DFT-r2SCAN gives an O atom (bonded to 2 In and 1 Ga; 1.74 Å from the defect) at interstitial H (charge +1; as a hydroxyl; nearest metals In at 2.5 Å, Ga at 2.6 Å, Ga at 2.7 Å, Zn at 2.7 Å and In at 3.0 Å) in InGaZnO$_{4}$ (amorphous) (remark: such values missed their lab check; a learned potential made the glass) a ¹⁷O quadrupole coupling constant (C_Q) of 3.35 MHz and a η (EFG) of 0.34.